Calculations on trigonal IrPtMnO6 (P-31c, no. 163) with r2SCAN+U yield an electric field gradient V_zz at Ir of 13.4 ×10²¹ V/m² and an asymmetry parameter η of the Ir EFG tensor of 0.00.

With r2SCAN with HSE06 band edges, we obtain for a Si_Al center in orthorhombic yttrium orthoaluminate (Pnma, no. 62) (in the growth that favours it most) a formation energy (E_F = E_g/2) of 0.54 eV.